{"compound": "Nb3Si2", "space_group": "P4/mbm", "system": "Cd substituting for Si, 1 in 12", "method": "DFT-r2SCAN", "a [angstrom]": 6.785, "lattice constant c [angstrom]": 3.506, "mean dopant-site bond length (CN = 9) [angstrom]": 2.738, "relative change in mean atomic volume [%]": 1.638}
{"compound": "LaPd4P2", "space_group": "P4_2/mnm, No. 136", "method": "DFT-r2SCAN", "a [angstrom]": 7.863, "lattice constant c [angstrom]": 3.790}
{"compound": "FeGa3", "space_group": "P42/mnm", "system": "Se substituting for Ga (3-fold site), 1 in 24", "method": "DFT-r2SCAN", "remark": "doubtful", "a [angstrom]": 6.204, "lattice constant c [angstrom]": 6.496, "mean dopant-site bond length (CN = 3) [angstrom]": 2.431, "relative change in mean atomic volume [%]": 0.620}
{"compound": "BaRuO4", "space_group": "P2_1/c, No. 14", "system": "N(O) center (site 4 of 4), substituted fraction x = 1/16", "method": "DFT-HSE06", "a [angstrom]": 7.298, "unit cell dimension b [angstrom]": 7.853, "lattice constant c [angstrom]": 9.199, "⟨dNN⟩ at the dopant site [angstrom]": 1.639, "relative change in mean atomic volume [%]": 0.400}
{"compound": "Mo2Cr3C2", "space_group": "C2/m, No. 12", "method": "DFT-r2SCAN", "a [angstrom]": 8.460, "unit cell dimension b [angstrom]": 2.862, "lattice constant c [angstrom]": 6.625, "mass density [g/cm3]": 8.454, "average nearest-neighbour interatomic distance [angstrom]": 2.096, "lattice parameter β (conventional cell) [deg]": 114.4}
{"compound": "Ba2CuZnO4", "space_group": "P4/mmm, No. 123", "system": "Ga(Zn) center, substituted fraction x = 1/4", "method": "DFT-PBEsol", "a [angstrom]": 3.830, "lattice constant c [angstrom]": 9.141, "mean dopant-site bond length (CN = 2) [angstrom]": 1.809, "relative change in mean atomic volume [%]": -1.572}
{"compound": "Ba2CaS3", "space_group": "P-3m1", "method": "DFT-r2SCAN", "a [angstrom]": 4.364, "lattice constant c [angstrom]": 10.77}
{"compound": "InAl2N3", "space_group": "R3", "system": "Si substituting for Al (site 2 of 2), 1 in 8", "method": "DFT-r2SCAN", "a [angstrom]": 5.627, "lattice constant c [angstrom]": 15.78, "mean dopant-site bond length (CN = 4) [angstrom]": 1.769, "relative change in mean atomic volume [%]": 0.021}